{"formula": "rhombohedral Hf5Zr2N7", "sg": "R-3m, No. 166", "case": "substitutional C impurity at the N site (C_N) (site 4 of 4), doped with 4.76% carbon", "xc": "DFT (r2SCAN)", "mean density of states in a window of roughly ±0.4 eV centred on EF [states/eV per atom]": 0.291}
{"formula": "tetragonal TiHfCN", "sg": "P4/mmm, No. 123", "case": "neutral interstitial H (H_i), 32-atom simulation cell", "xc": "DFT-PBEsol", "mean density of states in a window of roughly ±0.4 eV centred on EF [states/eV per atom]": 0.297}